DFT results

formula  case  theory  lowest Wiberg bond order from Zr to the ligand's phosphoryl O  highest Wiberg bond order from Zr to the ligand's phosphoryl O  lowest Wiberg bond order from Zr to water  highest Wiberg bond order from Zr to water
[Zr(C2H6O7P2)(H2O)6]²⁺(aq)  square antiprismatic, singlet, ligand bound by 2 phosphoryl O, protonated at alcohol O and phosphoryl O ×2; ligand, in any protonation state: 1-hydroxyethane-1,1-diphosphonate  ωB97M-V/SMD//B3LYP-D4 with no outer waters  0.59  0.65  0.35  0.39